First-principles data

We ran BEEF-vdW on rev-vdW-DF2 geometries on an ordered monolayer of the carboxylic acid C19H38O2 (R-COOH → RCOO* + ½ H2, R = octadecyl) on clean Co(0001) single-crystal surface (5.44 molecules/nm², 2 per cell) (remark: not checked against measurements; uncertain by about 0.2 μB) and found that its spin moment change Δm_s of the FM slab on coating is 0.0 μB per molecule.

When an ordered monolayer of the phosphonic acid C8H19O3P (R-PO(OH)2 → RPO3H* + ½ H2, R = octyl) on clean Ni(111) single-crystal surface (3.21 molecules/nm², 1 per cell) is calculated with r²SCAN+rVV10 on rev-vdW-DF2 geometries (remark: not checked against measurements; uncertain by about 0.2 μB), the spin moment change Δm_s of the FM slab on coating is 0.3 μB per molecule.